Task: estimate the LAK on r2SCAN geometries result for a Zn atom (bonded to 4 O; to 5 O without the defect; 3.64 Å from the defect) at interstitial H (charge -1; as a hydroxyl; nearest metals Ga at 2.6 Å, Ga at 2.6 Å, Zn at 3.1 Å, Zn at 3.1 Å and Zn at 3.2 Å) in InGaZnO4 (amorphous, quench rate = 3 K/ps) (remark: such values missed their lab check; a learned potential made the glass; metals trap two of the electrons, and in HSE06 such forms are almost never as stable as charge +1; includes a lasting rearrangement of the glass).
Answer: nuclear quadrupole coupling constant C_Q of ⁶⁷Zn 33.6 MHz